1. orthorhombic LaMn6Ge6 (Cmmm, No. 65): r2SCAN modulus of rigidity (G) 55 GPa, modulus of elasticity 131 GPa